DFT results

Compound  Case  Theory  Remark  ω_harm (lowest mode of the band) [cm^-1]  Harmonic frequency ω of the band's highest-frequency mode [cm^-1]
H-passivated Si(100)-2×1 surface made up of H–Si–Si–H dimers  band of the antisymmetric C-H stretch of CH3 bonded to N (the higher in wavenumber of 2 such; 3 modes per cell) at the reacting site after the step Si-H* + HfCp(NMe2)3 → Si-Hf(C5H5)(NMe2)2* + HNMe2, 1.2 nm² cell  r²SCAN+rVV10  the product may have lower forms  3049  3105